Simulation summary

InPO4 (I41/amd)
functional: DFT-HSE06
E_form: -2.1 eV atom⁻¹

Ga4 O9 Sc2 (C2/m, #12)
functional: DFT-HSE06
calculated direct gap E_g^dir: 4.57 eV
calculated band gap including spin-orbit coupling: 4.57 eV

Mo1 N2 Y1 (Pnma, #62)
functional: DFT-HSE06
calculated energy gap: 0.0 eV

Br1 C10 Ga5 Hf14 Sc2 (P6₃/mmc, #194)
functional: DFT-r2SCAN
bulk modulus B: 155 GPa

(H3O)3Cd3(HCl)3I6ClF2 (Cm)
functional: r2SCAN+rVV10
E_form: -0.9 eV atom⁻¹

Mg3Pd4Si (P4/mmm)
functional: DFT-r2SCAN
elastic shear modulus: 37 GPa
Young's modulus of elasticity: 100 GPa

Cr1 Ga1 Mo1 O9 V3 (P321, #150)
functional: DFT-HSE06
remark: the magnetic order is undecided
net spin moment: 0.0 μB/atom

Cu15 Li1 O1 Se24 Sn8 Te7 Zn8 (P1, #1)
functional: HSEsol
E_form: -0.5 eV atom⁻¹